Calculated properties

[DFT-PBEsol] Hf3ZrO8 (P-43m): average volume per atom = 11 Å³ per atom